With GGA-PBEsol, we obtain for Sn2In3Au3 (Pmm2) a density of states within about 0.2 eV of the Fermi level of 0.410 states/eV per atom. With HISS, we obtain for the (11-20) AgNiPt2 surface (R-3m) (thickness t = 6.8 Å) (remark: doubtful: the run may have ended in a false, metastable or unconverged electronic or spin state) a density of states within about 0.2 eV of the Fermi level of 0.255 states/eV per atom, a spin polarisation near the Fermi level of 22.70 % and a largest spin moment on one atom of 1.520 μB. With GGA-PBEsol, we obtain for the (11-20) GaZn2Sc3 surface (P-3m1) (thickness t = 9.3 Å) a density of states within about 0.2 eV of the Fermi level of 1.067 states/eV per atom. With HISS, we obtain for Ga2Pt4HfY (P-6m2) a density of states within about 0.2 eV of the Fermi level of 0.381 states/eV per atom. With LDA, we obtain for GeSi3C (R-3m) a density of states within about 0.2 eV of the Fermi level of 0.047 states/eV per atom. Calculations on the (100) surface of Ca2ScCu9 (C2/m) (4.1 Å film) with HSE (remark: doubtful) yield a density of states within about 0.2 eV of the Fermi level of 0.439 states/eV per atom. Calculations on the (010) In5Hf6Sb surface (Cmmm) (thickness t = 6.6 Å) with GGA-PBEsol yield a density of states within about 0.2 eV of the Fermi level of 0.887 states/eV per atom. With LDA, we obtain for the (0001) cobalt surface (P6/mmm) (thickness t = 5.6 Å) a density of states within about 0.2 eV of the Fermi level of 1.277 states/eV per atom, a spin polarisation near the Fermi level of -56.32 % and a largest spin moment on one atom of 1.908 μB. Calculations on the (110) surface of ScZrRuAg (P4mm) (6.7 Å film) with GGA-PBEsol yield a density of states within about 0.2 eV of the Fermi level of 0.734 states/eV per atom. Calculations on a slab cut parallel to the (10-10) plane of BiCa (thickness of about 13 Å, with substitution of the outermost Ca by Mg) with r²SCAN yield a density of states within about 0.2 eV of the Fermi level of 0.389 states/eV per atom. Calculations on the (11-20) Ga4NiCo2Ir surface (R-3m) (thickness t = 8.2 Å) with GGA-PBEsol yield a density of states within about 0.2 eV of the Fermi level of 0.557 states/eV per atom and a largest spin moment on one atom of 0.000 μB. With TASK, we obtain for the (110) AuMgSr2 surface (P4/mmm) (thickness t = 8.1 Å) (remark: doubtful) a density of states within about 0.2 eV of the Fermi level of 0.782 states/eV per atom. With r²SCAN, we obtain for AgMg2BaSi (I4mm) a density of states within about 0.2 eV of the Fermi level of 0.419 states/eV per atom. Calculations on the (11-20) surface of BaAgZn2 (R3m) (4.5 Å film) with HISS yield a density of states within about 0.2 eV of the Fermi level of 0.738 states/eV per atom. With HSE, we obtain for the (101) In5Y4Sr surface (P4/mmm) (thickness t = 11.1 Å) (remark: doubtful) a density of states within about 0.2 eV of the Fermi level of 0.602 states/eV per atom. Calculations on the (111) surface of Mg3Ga (Pm-3m) (10.0 Å film) with GGA-PBEsol (remark: doubtful) yield a density of states within about 0.2 eV of the Fermi level of 0.346 states/eV per atom.